Calculated properties

Task: estimate the r²SCAN result for an O atom (bonded to 1 In, 2 Ga and 1 Zn; 3.66 Å from the defect) at interstitial H (charge -1; as a hydroxyl; nearest metals Ga at 2.2 Å, Zn at 2.3 Å, Ga at 2.7 Å, Ga at 2.7 Å and In at 3.0 Å) in amorphous InGaZnO₄ (remark: not checked against measurements; a learned potential made the glass; metals trap two of the electrons, and in HSE06 such forms are almost never as stable as charge +1; without the cell's charged background, about 0.2 eV higher per unit of positive charge; with the core hole its sign may differ).
Answer: initial-state O 1s binding-energy shift (relative to its element's mean in the defect-free film) 0.34 eV and initial-state O 1s binding-energy shift (relative to the same atom without the defect) -0.08 eV

Q: What does r²SCAN give for an O atom (bonded to 2 In, 1 Ga and 1 Zn; 3.92 Å from the defect) at interstitial H (charge -1; as H on metal; nearest metals In at 1.9 Å, In at 1.9 Å, Ga at 2.7 Å, Zn at 3.0 Å and Zn at 3.0 Å) in amorphous In-Ga-Zn oxide (In:Ga:Zn = 3:1:1) (remark: not checked against measurements; a learned potential made the glass; usually not the lowest form at this charge; includes a lasting rearrangement of the glass; without the cell's charged background, about 0.2 eV higher per unit of positive charge; with the core hole its sign may differ)?
A: The initial-state O 1s binding-energy shift (relative to its element's mean in the defect-free film) is 0.13 eV and the initial-state O 1s binding-energy shift (relative to the same atom without the defect) is -0.07 eV.

Q: What does r²SCAN give for an O atom (bonded to 2 In and 2 Zn; 2.72 Å from the defect) at interstitial H (charge -1; as H on metal; nearest metals In at 1.8 Å, In at 2.0 Å, In at 2.8 Å, In at 3.0 Å and In at 3.4 Å) in amorphous InGaZnO_x (In/Ga/Zn molar ratio 3/1/2) (remark: not checked against measurements; a learned potential made the glass; usually not the lowest form at this charge; includes a lasting rearrangement of the glass; without the cell's charged background, about 0.2 eV higher per unit of positive charge; with the core hole its sign may differ)?
A: The initial-state O 1s binding-energy shift (relative to its element's mean in the defect-free film) is -0.34 eV and the initial-state O 1s binding-energy shift (relative to the same atom without the defect) is -0.28 eV.

Q: What does r²SCAN give for an O atom (bonded to 3 In and 1 Zn; 3.86 Å from the defect) at an O vacancy holding two H (charge +2; as one H on metal and a hydroxyl; the missing O was bonded to 4 In; nearest metals In at 2.0 Å, In at 2.3 Å, In at 2.4 Å, In at 2.7 Å and In at 3.6 Å) in amorphous In-Ga-Zn oxide (In:Ga:Zn = 2:1:1) (remark: not checked against measurements; a learned potential made the glass; without the cell's charged background, about 0.2 eV higher per unit of positive charge; with the core hole its sign may differ)?
A: The initial-state O 1s binding-energy shift (relative to its element's mean in the defect-free film) is 0.52 eV and the initial-state O 1s binding-energy shift (relative to the same atom without the defect) is 0.01 eV.